First-principles data

| Formula | Symmetry | Case | Functional | Remark | Result | experimental value |
|---|---|---|---|---|---|---|
| Hf5Ru4Zn | P4/mmm | (101) surface, 12.6 Å film | r²SCAN+SOC | doubtful | average DOS within approximately ±0.2 eV of the Fermi level 0.477 states/eV per atom | - |
| Ga₂In₂PAs₃ | Pm, No. 6 | neutral interstitial F (Fᵢ), vs. pure elements, 32 atoms/cell | r2SCAN meta-GGA | - | formation energy -2.1 eV | - |
| RuTi₂(110) | Cmcm, No. 63 | 8.9 Å thick film | DFT (PBEsol) | - | workfunction 3.7 eV | - |
| AgAu₃Sr₂ | Cm, No. 8 | neutral Sr vacancy defect (VSr) (site 2 of 2), 24 atoms per supercell | DFT (PBEsol) | - | average DOS within approximately ±0.4 eV of the Fermi level 0.303 states/eV per atom | - |
| Nb₂Ta₅N₇ | P-6m2, No. 187 | - | DFT (PBEsol) | - | elastic stiffness c33 842.3 GPa; elastic stiffness c44 249.1 GPa; Voigt-Reuss-Hill Poisson ratio ν_VRH 0.216 | - |
| PtRh₂(100) | I4/mmm, No. 139 | 8.1 Å thick film | mBEEF | - | average DOS within approximately ±0.2 eV of the Fermi level 1.670 states/eV per atom | - |
| HfSn2PtSe8 | Cm | sheet, 1 layer | r²SCAN+D3(BJ) | - | E_form -0.6 eV atom⁻¹ | - |
| Co₃RuGe₃Si | R3, No. 146 | - | DFT-LDA | - | average DOS within approximately ±0.4 eV of the Fermi level 0.691 states/eV per atom; spin polarization around the Fermi energy -9.51 %; maximum local spin moment 0.153 μ_B | - |
| lanthanum yttrium oxide (LaYO₃) | P6/mmm, No. 191 | (10-11) surface, 16.2 Å thick film | r2SCAN meta-GGA | - | surface energy γ 0.8 J/m² | - |
| cobalt (Co) | P6/mmm, No. 191 | - | optPBE-vdW | - | theoretical bandgap 0.0 eV | Co (P63/mmc): band gap 0 eV (a metal, no gap) |
| Ca2Al2O5 | Ima2 | Pt substituting for Ca, 1 in 8 | HSE06 hybrid DFT | - | theoretical largest gap near EF 3.785 eV; theoretical energy gap between occupied and unoccupied states 3.785 eV | - |
| Zr5TiBSb2 | Amm2 | - | r2SCAN meta-GGA | - | average DOS within approximately ±0.4 eV of the Fermi level 0.443 states/eV per atom; mixing energy relative to Ti₆BSb₂ and Zr₆BSb₂ in the P-62m structure -7.214 meV/atom | - |
| Pd₉Te₁₆N₂ | R3m, No. 160 | distant dopant pair | HSE06 hybrid DFT | doubtful: it includes the strain energy of another functional's geometry | E(pair) − E(isolated defects) -0.087 eV | - |
| palladium silicide (Pd₂Si) | P31m, No. 157 | Mn incorporated on the Pd sublattice (MnPd) (11-fold site), 1/18 substitution | MACE-MPA-0 (machine-learned potential) | - | ΔE_sub 0.9 eV | - |
| MgTl2SiTe4 | I-42m | (100) surface, 8.3 Å film | DFT-LDA | - | theoretical minimum direct band gap 0.873 eV | - |
| Sn₈Ge₄PbSi₃ | Pm, No. 6 | - | DFT-LDA | doubtful: it includes the strain energy of another functional's geometry | mixing energy relative to Sn₂GeSi and Sn₂GePb in the R-3m structure -4.798 meV/atom | - |
| Co₅Fe₃(11-20) | P3m1, No. 156 | 3.7 Å thick film | r2SCAN meta-GGA | - | theoretical bandgap 0.0 eV | - |
| Al6As5Sb | Pm | neutral As vacancy (site 2 of 5), 24-atom cell | r2SCAN meta-GGA | - | avg. 1NN radial relaxation around the defect (+ outward, − inward) -0.111 angstrom; maximum host-atom displacement Δr_max 0.427 angstrom | - |
| Al₂Cs₂P₂S(010) | C2/m, No. 12 | 9.9 Å thick film | HISS+SOC | - | theoretical bandgap 2.6 eV | - |
| Cr8C7P | C2 | - | r2SCAN meta-GGA | - | average DOS within approximately ±0.4 eV of the Fermi level 0.571 states/eV per atom; mixing energy relative to CrP and CrC in the Cmcm structure 66.09 meV/atom | - |
| AgY₄La(110) | P4/mmm, No. 123 | 10.1 Å thick film | mBEEF | - | average DOS within approximately ±0.2 eV of the Fermi level 1.352 states/eV per atom | - |
| Mg₂GeSiN₄ | Pmn2₁, No. 31 | Bi incorporated on the Si sublattice (BiSi), 1/4 substitution | BEEF-vdW | - | ΔE_sub 6.1 eV | - |
| ZnPd₃Ca₄ | Pmm2, No. 25 | - | r2SCAN meta-GGA | - | average DOS within approximately ±0.4 eV of the Fermi level 0.431 states/eV per atom | - |
| Zr3TaCr8 | Cm | Y substituting for Zr (next to 12 Cr, 3 Ta and 1 Zr), 1 in 9 | HSE06 hybrid DFT | - | average DOS within approximately ±0.4 eV of the Fermi level 0.456 states/eV per atom | - |
| In₄Pd₅Hf(110) | P4/mmm, No. 123 | 9.4 Å thick film | HISS | doubtful | average DOS within approximately ±0.2 eV of the Fermi level 0.288 states/eV per atom | - |
| V₃B₂(101) | P4/mbm, No. 127 | 6.6 Å thick film | HSE06 hybrid DFT | - | theoretical bandgap 0.0 eV | bulk V3B2 (P4/mbm): band gap 0 eV (metallic, no gap) |
| GaZn₃YLa₃ | R3m, No. 160 | - | DFT-LDA | - | theoretical bandgap 0.0 eV | - |
| Al₂Co₃Mo(101) | P4/mmm, No. 123 | 10.5 Å thick film | v2-sregTM | - | average DOS within approximately ±0.2 eV of the Fermi level 0.699 states/eV per atom | - |
| Sn₂Au₃Mg₈(110) | Cmmm, No. 65 | 7.6 Å thick film | N12-SX | doubtful: it includes the strain energy of another functional's geometry | surface energy γ 0.7 J/m² | - |
| Ga₂Fe₃Mn₃ | Pmmm, No. 47 | neutral Fe-on-Ga antisite (FeGa), 32 atoms per supercell | DFT (PBEsol) | doubtful | avg. 1NN radial relaxation around the defect (+ outward, − inward) -0.033 angstrom; maximum host-atom displacement Δr_max 0.040 angstrom | - |
| Mo₃Ti₄(110) | C2/m, No. 12 | 8.0 Å thick film | r2SCAN meta-GGA | - | average DOS within approximately ±0.2 eV of the Fermi level 1.160 states/eV per atom | - |
| Al₇Au₁₆Ge | P4/mmm, No. 123 | distant dopant pair | HSE06 hybrid DFT | - | average DOS within approximately ±0.4 eV of the Fermi level 0.214 states/eV per atom | - |